Formula	Symmetry	Case	Method	Remark	Result	experiment
Si16C15N	Pm	-	r2SCAN, over all directions	-	electron band mass 0.48 m_0	-
Li3B4N4	Immm, No. 71	-	r2SCAN+rVV10	-	formation energy -1.03 eV atom⁻¹	-
alpha-LiUO6As	P-1, No. 2	-	r2SCAN+rVV10	-	net magnetization 0.00 μB per atom	-
In2Ta3C2	P-3m1, No. 164	-	r2SCAN	-	K0 170 GPa	-
Li2Si2O5	Ccc2	-	HSE06	-	computed direct band gap 7.24 eV	-
Zr2NiTe4	P-1, No. 2	-	r2SCAN	-	formation energy -0.92 eV atom⁻¹	-
LuAuO2	R-3m	-	HSE06	-	computed bandgap energy 3.52 eV	-
InNi4Ho	P6_3mc, No. 186	-	r2SCAN	-	crystal density 10.11 g/cm^3; ΔE vs. competing phases 23 meV atom⁻¹; DOS at the Fermi level 0.51 per eV per atom	-
Al2InYO6	Pmc2_1, No. 26	(100) surface	r2SCAN	-	E_surf 1.58 J m-2	-
Mo2Na2O7	C2/m, No. 12	-	r2SCAN	-	formation energy -2.18 eV atom⁻¹	Mo2Na2O7 (orthorhombic, Cmce): formation enthalpy -2361 kJ/mol, or -2.2246 eV/atom (298 K)
Ga2Be4MgSi2N8	P2/c, No. 13	-	r2SCAN	-	crystal density 3.83 g/cm^3; ΔE vs. competing phases 129 meV atom⁻¹; crystal binding energy relative to isolated atoms 5.17 eV atom⁻¹	-
SnF3	R-3	-	r2SCAN	-	average volume per atom 17.0 Å^3/atom	-
Ca2SbI	R-3m, No. 166	-	r2SCAN+rVV10	-	average volume per atom 34.1 Å^3/atom	-
H2BPO5	P1, No. 1	(-111) surface	r2SCAN+rVV10	-	E_surf 0.74 J m-2	-
Ti6Mg22O27	Cmmm, No. 65	-	r2SCAN	the magnetic order is undecided	largest atom-resolved magnetic moment 0.06 μ_B; spontaneous magnetization 0.01 T; magnitude of the spin polarisation of the Fermi-level density of states 23 %; FM stabilisation energy against the most favourable competing order 1 meV per magnetic atom	-
CoFe3	P4/mmm, No. 123	-	r2SCAN	-	shear modulus G 108 GPa; E-modulus 273 GPa	-